DFT results

Compound  System  Functional  Mixing energy relative to isostructural CdZnCl4 and CdMgCl4 sheets [meV/atom]
ZnMgCd2Cl8  freestanding sheet  PET-OMat-S (machine-learned potential)  0.567